DFT results

At the r²SCAN level, Ca substituting for Zn in ZnWO4 [P2/c] (1 in 4) shows a ΔE_sub of -3.76 eV.

At the HSEsol level, orthorhombic Zr3Ti3Ta2N2 [Fmmm] shows a cell volume per atom of 15.8 Å3/atom.

At the HISS level, tetragonal Fe5Co3PdNi [P4mm] shows a density of states within about 0.2 eV of the Fermi energy of 0.183 states/eV per atom, a near-EF spin polarization of 2.37 % and a maximum site-projected spin moment of 3.504 Bohr magnetons.

At the r²SCAN level, Al_Sn in tetragonal Pd9Sn2Bi [P4/mmm] (1-in-4 replacement) (remark: doubtful: the average over energy may be far from the value at the Fermi level itself, and can even change the other way) shows a density of states within about 0.4 eV of the Fermi energy of 0.275 states/eV per atom.